First-principles data

HSE06 predicts that Cs4FrHBr4 (I4/m) (remark: without LO-TO splitting) has a highest zone-center phonon frequency of 375 cm⁻¹.
PBEsol predicts that Al2Ga2InP5 (Imm2) (remark: without LO-TO splitting) has a highest zone-center phonon frequency of 446 cm⁻¹.
r2SCAN gives CdN6 (C2) (remark: without LO-TO splitting) a highest zone-center phonon frequency of 2185 cm⁻¹.
WC gives Zn2Si (Fm-3m) (remark: without LO-TO splitting) a highest zone-center phonon frequency of 267 cm⁻¹.
SevenNet-l3i5+D3(BJ) (machine-learned potential) gives SnBaF6 (Cmme) (remark: without LO-TO splitting) a highest zone-center phonon frequency of 513 cm⁻¹.
WC predicts that Sr2SiO4 (I4/mmm) (remark: without LO-TO splitting) has a highest zone-center phonon frequency of 611 cm⁻¹.
HSE06 predicts that vacancy-ordered double perovskite HfCs2Br6 (remark: without LO-TO splitting) has a highest zone-center phonon frequency of 199 cm⁻¹.
PBEsol gives Mg2GaAl2 (P2/m) (remark: without LO-TO splitting) a highest zone-center phonon frequency of 330 cm⁻¹.
GFN1-xTB (tight binding) predicts that B3N2P (I-4m2) (uniaxial [100] strain of +4.5%, laterally clamped) (remark: without LO-TO splitting) has a highest zone-center phonon frequency of 949 cm⁻¹.
HSE06 predicts that SnCuPdLu (F-43m) (same cell size and shape as ScPdCuSn) (remark: without LO-TO splitting) has a highest zone-center phonon frequency of 160 cm⁻¹.
PBEsol+D3(BJ) predicts that TlKF2 (R-3m) (remark: without LO-TO splitting) has a highest zone-center phonon frequency of 277 cm⁻¹.
r2SCAN gives BiCdSr2Sb (Cmc21) (remark: without LO-TO splitting) a highest zone-center phonon frequency of 152 cm⁻¹.